DFT results

crystal & symmetry & case & functional & remark & result \\
\hline
BiSbTe3 & R3m & free-standing 2D crystal, 2 layers & PBE+D3(BJ) & doubtful & IP 4.76 eV \\
lanthanum yttrium oxide (La5YO9) & Cm & neutral Li interstitial (Li_i), 30-atom cell, from the pure elements & vdW-DF-cx & doubtful: it includes the strain energy of another functional's geometry & defect formation enthalpy ΔH_f 1.96 eV \\
magnesium cadmium zinc oxide (Mg2CdZn3O6) & R3 & - & BLYP & - & calculated largest eigenvalue gap in the neighborhood of the Fermi level 1.458 eV; calculated energy of the lowest unoccupied state relative to the highest occupied state 1.458 eV \\
CdIn intermetallic & P4/nmm & (110) face, 4.5 Å film & PBEsol & - & work function 4.21 eV \\
niobium molybdenum nitride (NbMoN2) & P-6m2 & (11-20) face, 4.4 Å film & PBEsol & - & density of electronic states g(E) within roughly 0.2 eV on either side of the Fermi level 0.692 states/eV per atom \\
WTe2 & Pmn21 & sheet, 1 layer & PBE & doubtful: the k-mesh, or the interpolation on it, may be too coarse & density of electronic states g(E) within roughly 0.2 eV on either side of the Fermi level 0.174 states/eV per atom \\
L10 PdPt & - & (101) face, 11.4 Å film & r2SCAN+rVV10 & doubtful: it includes the strain energy of another functional's geometry & surface energy σ 1.99 J/m^2 \\
ordered Cd0.5Hg0.5I2 & P-4m2 & - & B3LYP & - & calculated energy gap 2.71 eV \\